Simulation summary

## clean Cu(111), ordered monolayer of the sulfonic acid C12H26O3S (R-SO3H → RSO3* + ½ H2, R = dodecyl), areal density 3.64 nm⁻², 1-molecule supercell
rev-vdW-DF2 results
remark: this kind of calculation missed its lab check
film thickness from the topmost atom of the uncoated substrate to the topmost atom of the monolayer, ignoring hydrogen: 12.4 Å

## adsorbate-free α-Al2O3(0001), ordered monolayer of the thiol C12H26S (R-SH → RS* + H*, R = dodecyl, H* on a surface anion), areal density 2.56 nm⁻², 1-molecule supercell
rev-vdW-DF2 results
remark: this kind of calculation missed its lab check
film thickness from the topmost atom of the uncoated substrate to the topmost atom of the monolayer, ignoring hydrogen: 9.1 Å

## bare monoclinic HfO2(-111), ordered monolayer of the phosphonic acid C11H25O4P (R-PO(OH)2 → RPO3H* + H*, R = 11-hydroxyundecyl, H* on a surface anion), 4.58 molecules per nm², 2 per cell
rev-vdW-DF2 results
remark: this kind of calculation missed its lab check; a proton has passed between the heads, so the equation gives their average form
film thickness from the topmost atom of the uncoated substrate to the topmost atom of the monolayer, ignoring hydrogen: 14.7 Å